According to optB88-vdW//rev-vdW-DF2, the reaction (CH3)2NNH2* → N(CH3)2* + NH2* on Ru(0001) precovered with 3.1 Me-amd per nm² (1.59 nm² cell, Me-amd: N,N'-dimethylacetamidinate) (remark: the same calculation in rev-vdW-DF2 missed its lab check on clean surfaces' barriers; the barrier may be too high, as the path starts above the reactants' lowest state; the clean surface's cell may differ in width) has a ΔΔE_TS (covered − clean, each vs. gas phase) of 2.02 eV.
At the r2SCAN+rVV10//rev-vdW-DF2 level, the reaction CH3OH* → CH3* + OH* on Ir(111) precovered with 1.9 (MeCp) per nm² (A = 1.61 nm²) (remark: the same calculation in rev-vdW-DF2 missed its lab check on clean surfaces' barriers; it binds differently on the clean surface; the clean surface's cell may differ in width) shows a ΔΔE_TS (covered − clean, each vs. gas phase) of -0.08 eV.
At the rev-vdW-DF2 level, ligand elimination from Mo((CH3)3CN)2Cl2* to Mo((CH3)3CN)Cl2* + (CH3)3CN* on the Si-covered (11.4 per nm²) (110) face of molybdenum (A = 1.75 nm²) (remark: this method missed its lab check on clean surfaces' barriers; the barrier may be too high, as the path starts above the reactants' lowest state; the surface itself rearranges; the clean surface was searched harder than the layer) shows a ΔΔE_TS (covered − clean, each vs. gas phase) of 3.45 eV.
According to r2SCAN+rVV10//rev-vdW-DF2, the reaction Rh(CH2CHCHCH2)(Cp)* + O* → Rh(CH2CHCCH2)(Cp)* + OH* on Rh(211) precovered with 7.9 O per nm² (A = 1.78 nm²) (remark: the same calculation in rev-vdW-DF2 missed its lab check on clean surfaces' barriers; the barrier may be too high, as the path starts above the reactants' lowest state; the layer rearranges into a higher form than its reference, and a lower one may exist; the slab's lower magnetic state isn't used; the clean surface's cell may differ in width; it binds differently on the clean surface) has a ΔΔE_TS (covered − clean, each vs. gas phase) of 3.20 eV.
At the rev-vdW-DF2 level, chlorine loss from adsorbed SiCl4 (SiCl4* → SiCl3* + Cl*) on the Si-terminated C54-TiSi2(111) slab carrying 1.7 preadsorbed C6H6/nm² (A = 1.82 nm²) (remark: this method missed its lab check on clean surfaces' barriers; the clean surface's cell may differ in width) shows a ΔΔE_TS (covered − clean, each vs. gas phase) of -0.20 eV.